{"formula": "calcium disilicide", "case": "(11-20)-oriented film, ca. 12 Å thick, outermost calcium exchanged for barium", "xc": "PBEsol", "electron work function [eV]": 3.04}
{"formula": "Ag6InSn", "sg": "Pmm2", "xc": "AM05", "average DOS within approximately ±0.4 eV of the Fermi level [states/eV per atom]": 0.308}
{"formula": "Ti3Co2NiSi3", "sg": "Amm2", "xc": "MACE-MPA-0 (machine-learned potential)", "frequency of the lowest Γ-point optical mode (negative values denote imaginary frequencies) [cm⁻¹]": 117.9}
{"formula": "Ge2BiSb3Te8", "sg": "Pm", "case": "sheet, 2 layers", "xc": "LDA", "remark": "doubtful", "electron work function [eV]": 4.54}
{"formula": "ScSbSTe2", "sg": "R3m", "case": "nanosheet, 1 layer thick", "xc": "PBE+D3(BJ)", "remark": "doubtful", "E_vac − E_VBM [eV]": 4.04}
{"formula": "In5Ga2AlSb8", "sg": "Amm2", "case": "Mg atom occupying a Ga lattice site, 1 in every 4 substituted", "xc": "PBE", "ΔE_sub [eV]": 0.08}
{"formula": "NbRu3Al2(10-10) surface", "sg": "P-3m1", "case": "thickness t = 3.8 Å", "xc": "PBE", "average DOS within approximately ±0.2 eV of the Fermi level [states/eV per atom]": 1.181}
{"formula": "AlBN2(010) surface", "sg": "Pmc2_1", "case": "thickness t = 15.1 Å", "xc": "PBEsol", "remark": "doubtful: it includes the strain energy of another functional's geometry", "surface energy γ [J/m²]": 2.92}
{"formula": "Sn4SSe2Te", "sg": "Pm", "case": "nanosheet, 1 layer thick", "xc": "RPBE", "remark": "doubtful", "electron affinity (EA) [eV]": 3.41}
{"formula": "Bi3SbSe2STe3", "sg": "Cm", "xc": "PBE+D3", "direction-averaged hole mass mh (harmonic mean) [mₑ]": 0.150, "alloy formation enthalpy from the Cm parent compounds Bi3SbS3Te3 and Bi3SbSe3Te3 [meV atom⁻¹]": 2.867}
{"formula": "ordered Hf0.5Zr0.5N", "sg": "P-6m2", "xc": "LDA", "remark": "doubtful: it includes the strain energy of another functional's geometry", "E_form [eV per atom]": -2.37}
{"formula": "CaPd2As2", "sg": "I4/mmm", "case": "neutral Pd vacancy, 25-atom cell", "xc": "r2SCAN", "average DOS within approximately ±0.4 eV of the Fermi level [states/eV per atom]": 0.409}
{"formula": "RuAl2(110) surface", "sg": "I4/mmm", "case": "thickness t = 4.5 Å", "xc": "MACE-MPA-0 (machine-learned potential)", "surface energy γ [J/m²]": 1.58}
{"formula": "rhombohedral chromium(III) chloride", "sg": "R-3", "case": "nanosheet, N = 2 layers", "xc": "LAK", "net spin moment [μB/atom]": 0.75}
{"formula": "CGeSi6(11-20) surface", "sg": "P3m1", "case": "thickness t = 5.5 Å", "xc": "PBE", "electron work function [eV]": 4.98}
{"formula": "SnPtS4", "sg": "C2/m", "case": "As substituting for S (next to 2 Pt and 1 Sn), 1 in 24", "xc": "PBEsol", "remark": "doubtful: the moment doesn't fit the electron count, so bands are partly filled on this k-mesh", "calculated widest gap in the density of states around EF [eV]": 0.447, "calculated electronic gap between occupied and empty levels [eV]": 0.000}